Computed values

Formula, Symmetry, Case, Theory, Remark, Germanium-73 quadrupole coupling constant (QCC) [MHz]
rutile germania, "P4₂/mnm, tetragonal", "gallium-on-germanium substitution, charge 0, spin 1/2, about Cs symmetry, nucleus: Ge with 6 O at 1.83 to 2.00 Å, 2.0 Å from the atom with the most spin", r2SCAN on HSE06 geometries, "the sign means little, as η is near 1", 14.5